Simulation summary

When an N atom (in C10H29N4Ta; bonded to 2 C and Ta) of reacted Ta(NtBu)(NMe2)3 (turned into C10H29N4Ta (with H2 from the slab, on O)) on α-cristobalite SiO2(101) with 4.9 single silanols per nm² (coverage 0.61 per nm²) is calculated with HSE06 ΔSCF on r2SCAN+rVV10 geometries (remark: its lab check passed, but had no case like this; other products may be lower), the core-level N 1s binding energy (from the vacuum level of the adsorbate-free surface, calibrated to one measured line) is 404.04 eV.
We ran LAK on r2SCAN geometries on an O atom (bonded to 2 Ga and 2 Zn at 1.88 to 2.35 Å) in low-density a-InGaZnO4 model with ρ = 4.75 g·cm⁻³ (defect-free, melt-quenched sample 8) (remark: such values missed their lab check; a learned potential made the glass; the sign means little, as η is near 1) and found that its quadrupole coupling C_Q of ¹⁷O is 3.30 MHz.
We ran HSE06 on r2SCAN+rVV10 geometries on an (010)-oriented 180° domain boundary in polar orthorhombic HfO2, space group Pca2_1 (with the tetragonal pattern reversed and the polar layers in register, which is locally Pbca, strained across the polar axis by +3% along a and 0% along b) (remark: not checked against measurements) and found that its calculated band gap (of a single domain, on the supercell's k-mesh) is 6.13 eV, its calculated band gap (with the walls, on the supercell's k-mesh) is 5.99 eV, its valence band edge relative to a single domain's is 0.00 eV and its conduction band edge relative to a single domain's is -0.14 eV.